compound	symmetry	method	remark	highest Γ-point phonon frequency [cm-1]
Sc2HfN3	I4/mmm	DFT (PBEsol)	without LO-TO splitting	586
Rb2NaInF6	I4/m	BLYP+D3(BJ)	doubtful; without LO-TO splitting	489